gas-phase reaction FeCp2 + H2O → FeCp(OH) + CpH / ωB97M(2)//PBE0-D3(BJ) (remark: not checked against measurements; far from the other functionals) / reaction enthalpy ΔHr at T = 298 K 319.9 kJ/mol
near-interface Si dangling-bond defect (three O neighbors) in the polar-face SiO2/4H-SiC stack after substitution of P for the undercoordinated atom, 4.6 Å into the amorphous SiO2 from interface 1, the Si face (0001) of 4H-SiC against SiO2 / HSE06 (remark: one site in one model; not checked against measurements) / passivation reaction energy (negative if exothermic) exchanging atoms with black P and Si (Fermi level at mid-gap of 4H-SiC) 0.96 eV